With HISS, we obtain for a Si vacancy near the SiO2/Si0.75Ge0.25(001) interface (Si0.75Ge0.25 strained to Si) (2.2 Å from interface 1 on the Si0.75Ge0.25 side, at a site with 1 Ge and 3 Si nearest neighbours) (remark: one site in one model; one charge is only metastable; includes a wider rearrangement of the stack; the carrier is trapped on other atoms nearby; its rebonding leaves an atom further out short of a bond; not converged with the cell's size; the same calculation in HSE06 missed its lab check) a thermodynamic charge-state transition energy (-1/-2) from the valence band top of Si0.75Ge0.25 of 1.23 eV.
Calculations on W on Si's site near the interface of pseudomorphic Si0.75Ge0.25 on Si(001) (2.0 Å into Si from interface 1, 4-fold Si-coordinated site) with r2SCAN (remark: one site in one model) yield a thermodynamic charge-state transition energy (0/-1) from the valence band top of Si0.75Ge0.25 of 0.51 eV.
With r2SCAN, we obtain for an interstitial H atom close to the interface of HfO2/SiO2 with Si0.75Ge0.25(001) pseudomorphically strained to Si (0.6 Å into the Si0.75Ge0.25 from interface 1, the upper (001) face of Si0.75Ge0.25 against SiO2, bonded to 2 Si at charge +1, bonded to 1 Si at charge -1) (remark: one site in one model; a metastable level in HSE06; its rebonding leaves an atom further out short of a bond; the same calculation in HSE06 missed its lab check) a thermodynamic charge-state transition energy (0/-1) from the valence band top of Si0.75Ge0.25 of 0.07 eV.